Computed values

Cu(111) (clean surface), reaction Ru(EtCp)2 → C14H17Ru* + H* (by C-H scission; Ru(EtCp)2 = bis(ethylcyclopentadienyl)ruthenium) at a full inhibitor layer of 2,2,6,6-tetramethyl-3,5-heptanedione (enol) (bound by Hthd → C11H19O2* + ½ H2; 1.3 per nm²), less one molecule per cell,, slab cell with a surface area of 1.48 nm² by r2SCAN+rVV10 (remark: not checked against measurements; an unconfirmed saddle; the inhibitors move aside, over an unknown barrier) → transition-state energy (relative to the separated reactants) 0.34 eV, activation barrier (from the adsorbed state) 1.52 eV, shift of the transition-state energy by the inhibitor (inhibited less uninhibited surface, each at its best site) 0.38 eV
vitreous HfO<sub>2</sub>, reaction Hf-O + CH3OH → Hf-OCH3 + H-O of one molecule with one Hf-O bond, single typical site: bond length 2.2 Å, Hf under attack with 8 O neighbors, departing O with 3 Hf neighbors and angles to the bond of 103° and 144° by r2SCAN on r2SCAN+rVV10 geometries (remark: barely checked against measurements; a learned potential made the glass; other bonds change too; probably about 0.2 eV too low, to judge by coupled cluster on molecules; the search is unsure in glasses with a metal; the attacked bond doesn't fully break) → transition-state energy (relative to the free gas and the empty glass) 4.88 eV